vacant N site near the interface of SiO₂ on Si₃N₄, 1.1 Å into the amorphous Si3N4 from interface 2, at a site bonded to 3 Si by HISS (remark: one site in one model; shallow levels aren't counted; the defect moves or rebonds away from this site) => stable charge with the Fermi level at the VBM of amorphous Si3N4 1 e, stable charge with the Fermi level at the CBM of amorphous Si3N4 -1 e